Simulation summary

- intermetallic SrMg₂Au₂Ga₂ (space group R3̄m): r2SCAN absorption of a small sphere in water (400 to 700 nm) 25 μm²/μm³, absorption of a small sphere in water (700 to 1350 nm) 7.1 μm²/μm³
- intermetallic TaNb (space group Cmmm): r2SCAN absorption of a small sphere in water (400 to 700 nm) 16 μm²/μm³, absorption of a small sphere in water (700 to 1350 nm) 4.3 μm²/μm³
- MnNiPtZn (space group I-4m2): r2SCAN absorption of a small sphere in water (400 to 700 nm) 13 μm²/μm³, absorption of a small sphere in water (700 to 1350 nm) 3.0 μm²/μm³
- Ag₃Po₂Cl₂ (space group C2/m): r2SCAN+rVV10 absorption of a small sphere in water (400 to 700 nm) 11 μm²/μm³, absorption of a small sphere in water (700 to 1350 nm) 12 μm²/μm³
- intermetallic MgCu₅Ga₂ (space group P4/mmm): r2SCAN absorption of a small sphere in water (400 to 700 nm) 20 μm²/μm³, absorption of a small sphere in water (700 to 1350 nm) 1.8 μm²/μm³
- TiV5C6 (space group C2/m): r2SCAN absorption of a small sphere in water (400 to 700 nm) 12 μm²/μm³, absorption of a small sphere in water (700 to 1350 nm) 7.2 μm²/μm³
- intermetallic Ni₃Cu (space group P6₃/mmc): r2SCAN absorption of a small sphere in water (400 to 700 nm) 17 μm²/μm³, absorption of a small sphere in water (700 to 1350 nm) 3.7 μm²/μm³
- intermetallic Ca₂Pd₅Sn (space group I4mm): r2SCAN absorption of a small sphere in water (400 to 700 nm) 18 μm²/μm³, absorption of a small sphere in water (700 to 1350 nm) 5.0 μm²/μm³
- intermetallic Pt₉AgGa₂ (space group P4/mmm): r2SCAN absorption of a small sphere in water (400 to 700 nm) 13 μm²/μm³, absorption of a small sphere in water (700 to 1350 nm) 4.1 μm²/μm³
- Sr2Ru2CP2 (space group C2/m): r2SCAN absorption of a small sphere in water (400 to 700 nm) 15 μm²/μm³, absorption of a small sphere in water (700 to 1350 nm) 8.4 μm²/μm³
- intermetallic Ta₃W₂Mo₃ (space group Pmmm): r2SCAN absorption of a small sphere in water (400 to 700 nm) 12 μm²/μm³, absorption of a small sphere in water (700 to 1350 nm) 4.1 μm²/μm³
- Ta2RhSi2 (space group C2/m): r2SCAN absorption of a small sphere in water (400 to 700 nm) 12 μm²/μm³, absorption of a small sphere in water (700 to 1350 nm) 4.3 μm²/μm³
- intermetallic Sc₂PdAl (space group P4/mmm): r2SCAN absorption of a small sphere in water (400 to 700 nm) 20 μm²/μm³, absorption of a small sphere in water (700 to 1350 nm) 5.7 μm²/μm³
- intermetallic TiRuGa (space group I4mm): r2SCAN absorption of a small sphere in water (400 to 700 nm) 7.4 μm²/μm³, absorption of a small sphere in water (700 to 1350 nm) 3.3 μm²/μm³
- intermetallic TiVMo₆ (space group P4/mmm): r2SCAN absorption of a small sphere in water (400 to 700 nm) 10 μm²/μm³, absorption of a small sphere in water (700 to 1350 nm) 3.7 μm²/μm³
- intermetallic Mg₁₄ZrZn (space group P6̄m2): r2SCAN absorption of a small sphere in water (400 to 700 nm) 9.9 μm²/μm³, absorption of a small sphere in water (700 to 1350 nm) 2.3 μm²/μm³
- intermetallic NbCoCuAl (space group F4̄3m): r2SCAN absorption of a small sphere in water (400 to 700 nm) 12 μm²/μm³, absorption of a small sphere in water (700 to 1350 nm) 3.3 μm²/μm³
- HfZrCTe (space group P63mc): r2SCAN absorption of a small sphere in water (400 to 700 nm) 18 μm²/μm³, absorption of a small sphere in water (700 to 1350 nm) 5.9 μm²/μm³
- intermetallic Sc₃Ni₄Zn₄ (space group Immm): r2SCAN absorption of a small sphere in water (400 to 700 nm) 17 μm²/μm³, absorption of a small sphere in water (700 to 1350 nm) 4.1 μm²/μm³
- Hf4AlSi (space group I422): r2SCAN absorption of a small sphere in water (400 to 700 nm) 14 μm²/μm³, absorption of a small sphere in water (700 to 1350 nm) 6.2 μm²/μm³
- intermetallic AgIn₂ (space group Cmmm): r2SCAN absorption of a small sphere in water (400 to 700 nm) 7.5 μm²/μm³, absorption of a small sphere in water (700 to 1350 nm) 1.9 μm²/μm³
- intermetallic WCrNiIr (space group Pmmm): r2SCAN absorption of a small sphere in water (400 to 700 nm) 7.4 μm²/μm³, absorption of a small sphere in water (700 to 1350 nm) 2.9 μm²/μm³
- barium silver arsenide Ba₂AgAs₃ (space group Fmmm): r2SCAN+rVV10 absorption of a small sphere in water (400 to 700 nm) 13 μm²/μm³, absorption of a small sphere in water (700 to 1350 nm) 5.3 μm²/μm³
- GeNb3O6 (space group P63/mcm): r2SCAN absorption of a small sphere in water (400 to 700 nm) 4.1 μm²/μm³, absorption of a small sphere in water (700 to 1350 nm) 1.5 μm²/μm³